DFT results

According to r2SCAN+U, SrBiFeTiO6 (space group R3) has a G of 66 GPa and a tensile modulus of 167 GPa. According to the RPA on formation and cohesion (on r2SCAN's orbitals), tetragonal SmCuP$_2$ (space group I4/mmm, No. 139) has an E$_f$ (RPA) of -0.95 eV atom⁻¹. At the r2SCAN+U level, monoclinic ZnFeSi$_2$O$_6$ (space group C2/c, No. 15) shows a formation energy per atom of -2.52 eV atom⁻¹. According to r2SCAN+rVV10, the (011) surface of Cs2AgNbS4 (space group Fddd) has a surface energy γ of 0.21 J m-2. At the DFT-HSE06 level, tetragonal ordered Mg$_{0.8}$Zn$_{0.2}$O (space group I4/m, No. 87) shows a computed lowest direct bandgap of 5.73 eV, a density ρ of 4.30 g cm⁻³ and a formation energy with respect to competing phases of 23 meV/atom. According to r2SCAN+rVV10, monoclinic Tl$_2$S$_3$ (space group Cc, No. 9) has a volume per atom of 25.8 Å3/atom. According to r2SCAN+rVV10, monoclinic HoTiO$_3$Cl (space group C2/m, No. 12) has a G of 46 GPa and a tensile modulus of 121 GPa. According to DFT-r2SCAN, EuPtGa (space group Pnma) has a formation energy per atom of -1.00 eV atom⁻¹. At the DFT-HSE06 level, MgGa2GeN4 (space group I-42m) shows a computed VBM–CBM gap of 3.47 eV. According to r2SCAN+rVV10, trigonal In$_2$Te (space group P$\bar{3}$m1, No. 164) has a net magnetic moment μ of 0.00 μB/atom. At the DFT-r2SCAN level, orthorhombic Mg$_2$TaN$_3$ (space group Cmc2$_1$, No. 36) shows a G of 57 GPa and a tensile modulus of 150 GPa. According to DFT-r2SCAN, Cu3Zn (space group P-6m2) has a volume per atom of 11.9 Å3/atom. At the r2SCAN+U level, double perovskite Ca$_2$CoTeO$_6$ shows a density ρ of 5.11 g cm⁻³ and a formation energy with respect to competing phases of -16 meV/atom. According to DFT-r2SCAN, orthorhombic Ti$_3$CBi (space group Cmcm, No. 63) has a G of 56 GPa and a tensile modulus of 146 GPa. According to r2SCAN+rVV10, a (13$\bar{3}$) slab of monoclinic Zn$_3$SeS$_2$ (space group Cc, No. 9) has a surface energy γ of 0.64 J m-2. At the AFQMC on cohesion (with the RPA's size correction) level, trigonal CaCd$_2$Sb$_2$ (space group P$\bar{3}$m1, No. 164) shows an AFQMC atomization energy per atom of 2.43 eV atom⁻¹ and a correlation share of E$_{coh}$ of 54 %.